DFT results

Within r2SCAN, AuTlCl4 in P4/mcc, tetragonal is found to have a high-frequency relative permittivity of 4.95. TiZrBa2S6 in I4/m, tetragonal was studied in r2SCAN, where its high-frequency relative permittivity equals 11.47. palmierite-type Ba3P2O8 was studied in r2SCAN, where its high-frequency relative permittivity equals 3.11, its frequency of the softest optical mode at the Brillouin-zone center equals 67 1/cm and its highest Γ-point phonon frequency including LO–TO splitting equals 1113 1/cm. Within r2SCAN, W2ScLuN6 in Cm, monoclinic is found to have a high-frequency relative permittivity of 11.52. Within r2SCAN, AuGeSb2Se5 in P2/m, monoclinic is found to have a high-frequency relative permittivity of 23.75. HfLi2O3 in C2/c, monoclinic was studied in HSE06, where its high-frequency relative permittivity equals 3.54, its frequency of the softest optical mode at the Brillouin-zone center equals 69 1/cm and its highest Γ-point phonon frequency including LO–TO splitting equals 822 1/cm. Within r2SCAN, ilmenite-type KSbO3 is found to have a high-frequency relative permittivity of 3.02, a wavenumber of the softest optical phonon of 132 1/cm, a highest Γ-point phonon frequency including LO–TO splitting of 671 1/cm and a 1/ε∞ − 1/ε_0 of 0.190. Within PBEsol, SbBO3 in P21/c, monoclinic is found to have a high-frequency relative permittivity of 3.81, a frequency of the softest optical mode at the Brillouin-zone center of 41 1/cm, a highest Γ-point phonon frequency including LO–TO splitting of 1444 1/cm and an average frequency of the IR-active modes of 102 1/cm. CaBaNCl in R3m, rhombohedral was studied in r2SCAN, where its high-frequency relative permittivity equals 4.80. Na2ZrO6H6 in P-3, trigonal was studied in r2SCAN, where its high-frequency relative permittivity equals 2.65. Within r2SCAN, AlB2P3O12 in Cc, monoclinic is found to have a high-frequency relative permittivity of 2.11. Within HSE06, NbKO3 in R-3, rhombohedral is found to have a high-frequency relative permittivity of 3.38, a frequency of the softest optical mode at the Brillouin-zone center of 119 1/cm and a highest Γ-point phonon frequency including LO–TO splitting of 821 1/cm. When NbKO3 (Amm2) is measured, the electronic permittivity is 4.5 (single crystal, at 1060 nm, square of refractive index at 1.06 um). Within r2SCAN, InScF6 in R-3, rhombohedral is found to have a high-frequency relative permittivity of 2.16, a frequency of the softest optical mode at the Brillouin-zone center of 86 1/cm and a highest Γ-point phonon frequency including LO–TO splitting of 641 1/cm. TaNaO3 in R3c, rhombohedral was studied in r2SCAN, where its high-frequency relative permittivity equals 4.60, its frequency of the softest optical mode at the Brillouin-zone center equals 77 1/cm, its highest Γ-point phonon frequency including LO–TO splitting equals 953 1/cm and its average frequency of the IR-active modes equals 108 1/cm. Pb2LiBr5 in C2/c, monoclinic was studied in r2SCAN, where its high-frequency relative permittivity equals 5.21. Sr2Ba2As2O in I4/mmm, tetragonal was studied in r2SCAN, where its high-frequency relative permittivity equals 7.17, its frequency of the softest optical mode at the Brillouin-zone center equals 61 1/cm, its highest Γ-point phonon frequency including LO–TO splitting equals 353 1/cm and its average frequency of the IR-active modes equals 81 1/cm. CuGaCl4 in P-42c was studied in r2SCAN, where its high-frequency relative permittivity equals 3.17, its wavenumber of the softest optical phonon equals 51 1/cm, its highest Γ-point phonon frequency including LO–TO splitting equals 384 1/cm and its frequency of Cu vibrating in phase with its periodic images equals 108 1/cm. CaB2O4 in C2/c, monoclinic was studied in r2SCAN, where its high-frequency relative permittivity equals 2.73, its frequency of the softest optical mode at the Brillouin-zone center equals 116 1/cm and its highest Γ-point phonon frequency including LO–TO splitting equals 1606 1/cm. Within r2SCAN, VK3O4 in I-42m, tetragonal is found to have a high-frequency relative permittivity of 2.48, a frequency of the softest optical mode at the Brillouin-zone center of 58 1/cm and a highest Γ-point phonon frequency including LO–TO splitting of 862 1/cm. Within r2SCAN, CuAs2Cl in R3m, rhombohedral is found to have a high-frequency relative permittivity of 8.24, a frequency of the softest optical mode at the Brillouin-zone center of 53 1/cm, a highest Γ-point phonon frequency including LO–TO splitting of 329 1/cm and an average frequency of the IR-active modes of 125 1/cm. Within r2SCAN, ThAu2P2 in P-3m1 is found to have a high-frequency relative permittivity of 24.84, a frequency of the softest optical mode at the Brillouin-zone center of 48 1/cm and a highest Γ-point phonon frequency including LO–TO splitting of 261 1/cm. Within r2SCAN, BeNaF3 in P-1, triclinic is found to have a high-frequency relative permittivity of 1.77. Within r2SCAN, Tl2NaKCl6 in R3, rhombohedral is found to have a high-frequency relative permittivity of 3.25. K2Sn2O3 in I213 was studied in r2SCAN, where its high-frequency relative permittivity equals 4.74.